Simulation summary

CH3 on Te's site in free-standing monolayer 2H-MoTe2 by rev-vdW-DF2 (remark: the same atoms are lower as another defect; a lower bound, as the guest's own compounds aren't counted; not checked against measurements) => neutral formation energy, Mo-rich, with C from graphite and H from H2 gas 1.88 eV, neutral formation energy, Te-rich, with C from graphite and H from H2 gas 2.15 eV
N-site Ru substitutional in a freestanding hexagonal BN sheet by r²SCAN+rVV10 (remark: depends on the cell's size; not checked against measurements) => formation energy when neutral (from hcp Ru and N2 gas) 8.44 eV